| formula | space group | system | functional | remark | result |
|---|---|---|---|---|---|
| HfF4(100) carrying one additional HfF4 formula unit | - | reaction HfI3* + F* → HfFI3(g) at the added Hf atom (originally bonded to 6 F), 1.52 nm² surface cell | HSE06-D3(BJ)//r2SCAN+rVV10 | not checked against measurements | energy cost of releasing the etch product from the surface into the gas phase 1.74 eV |
| amorphous Ta2O5 with 4.7 OH per nm² | - | surface O atom (bonded to Ta, and to Al of the adsorbate; 1.2 Å below the adsorbate-free surface's top heavy atom) beside the adsorbed product of the step O-AlEt2* + H2O → O-AlEt(OH)* + C2H6 (earlier: AlEt3 monomer binds at O-H and loses Et as C2H6), coverage 0.79 per nm² | r2SCAN on r2SCAN+rVV10 geometries | one small patch, and a learned potential made the glass; the surface is metastable, as it has a lower form; the product may have lower forms | ground-state partial charge on O from Bader analysis -1.27 e; Bader charge on O in the core-hole state, including the charge of the hole -0.76 e |
| initially bare cubic TaN(100), then modified (N replaced by 3 F: 2.6 per nm²) | - | recoil ejection of F from the surface, 6.487 eV primary knock-on atom F in the topmost position, 1 F–Ta bond to the slab, directed along the normal toward vacuum, 0.77 nm² cell, 0 K, one simulation | r2SCAN molecular dynamics | the fragment may still share charge with the slab where its flight was stopped | instantaneous restoring force experienced by F at time 6.93 fs 3.71 eV/Å; instantaneous restoring force experienced by F at time 15.22 fs 2.79 eV/Å; instantaneous restoring force experienced by F at time 23.66 fs 1.73 eV/Å; instantaneous restoring force experienced by F at time 35.86 fs 0.77 eV/Å; instantaneous restoring force experienced by F at time 49.9 fs 0.38 eV/Å |
| the gas-phase protolysis SnCl4 + (CH3)2NNH2 → Sn(CH3N(CH3)NH)Cl3 + HCl | - | - | ωB97M-V//ωB97X-D3(BJ) | this method missed its lab check on activation energies; the saddle lies below the separated products | Δ‡H at 298 K (singlet PES, referenced to separated reactants) 48.9 kJ/mol |
| diamond(100)-(2×1) whose dimer atoms each carry one H, with 1.0 HCl adsorbed per nm² | - | removal of one surface atom as CH2(g), 1.01 nm² surface cell | HSE06//r2SCAN+rVV10 | not checked against measurements; a rebuilt layer, which a real surface needn't reach; an upper bound | E_removal (easiest site found, any ligands from the surface) 6.16 eV |
| bare (110)-oriented RuAl surface | - | ordered monolayer of the thiol C8H18S (R-SH → RS* + ½ H2, R = octyl), molecules packed at 3.19 per nm², 2 to a cell | rev-vdW-DF2 | this kind of calculation missed its lab check; r2SCAN+rVV10's magnetism here may be an artefact; such changes were mostly too negative | work-function modification Δϕ due to the coating -1.04 eV |
| Bi3SbTe6 | R-3m | phosphorus at an interstitial site, ordered alloy | r2SCAN+rVV10 | - | Q_Bader(P), q = +3 -0.04 e; Q_Bader(P), q = +1 -0.62 e; Q_Bader(P), q = -1 -0.52 e |
| CH2N(CH)CH2* → CH2NCH2* + CH* on Pt(111) | - | - | rev-vdW-DF2 | - | dTS(C-N), breaking bond 2.18 Å; ν_imag of the transition state (magnitude, slab frozen) 265 cm-1; q_Bader(ads) at the TS -0.01 e; ZPE correction to Ea,fwd -0.09 eV |
| amorphous In-Zn mixed oxide with a molar In-to-Zn ratio of 1:3 | - | O atom (bonded to 1 In and 3 Zn; 3.45 Å from the defect) at an O vacancy with one H 3.9 Å away (charge -1; as H on metal; the missing O was bonded to 1 In and 3 Zn; the metals nearest to the vacant site are Zn at 1.5 Å, Zn at 1.7 Å, Zn at 1.8 Å, Zn at 2.6 Å and Zn at 2.9 Å) | LAK on r2SCAN geometries | such values missed their lab check; a learned potential made the glass; metals trap two of the electrons, and in HSE06 such forms are almost never as stable as charge +1 | ¹⁷O quadrupole coupling C_Q (eQV_zz/h) -3.36 MHz |
| α-quartz silicon(IV) oxide | P3221 | sodium at an interstitial site next to an aluminum substitutional on silicon, charge +1, spin 1/2, about C1 symmetry, nucleus: O with 1 Si at 1.68 Å and 1 Al at 1.81 Å, with the most spin | r2SCAN on HSE06 geometries | HSE06, which gave the structure, may spread the hole too far; in a test radical the isotropic part was over 25% off the all-electron value | a_iso(¹⁷O) -65.4 MHz; anisotropic part b of the ¹⁷O hyperfine interaction (A∥ = a_iso + 2b) -84.0 MHz |
| carborundum (SiC) | F-43m | under uniaxial strain perpendicular to (110), in-plane lattice parameters fixed | RPBE | - | true stress in tension at 1.2% strain 5.61 GPa; true stress in tension at 3% strain 13.3 GPa; true stress in tension at 6% strain 24.2 GPa; true stress in tension at 9% strain 33.0 GPa; true stress in tension at 12% strain 39.8 GPa; true stress in tension at 15% strain 44.8 GPa |
| a-InGaZnO (In:Ga:Zn = 3:1:1) | - | O atom (neighbours Zn at 1.95 Å (which has 4 O), In at 2.11 Å (5 O), In at 2.15 Å (6 O), In at 2.20 Å (6 O); 2.27 Å from the defect) at an O vacancy with one H 3.9 Å away (charge +1; as H on metal; the missing O was bonded to 1 In and 3 Zn; the metals nearest to the vacant site are Zn at 2.0 Å, Zn at 2.1 Å, Zn at 2.4 Å, In at 2.5 Å and In at 3.0 Å) | r2SCAN meta-GGA | such values missed their lab check; a learned potential made the glass; the sign means little, as η is near 1 | ¹⁷O quadrupole coupling C_Q (eQV_zz/h) 1.93 MHz; EFG asymmetry parameter η 1 |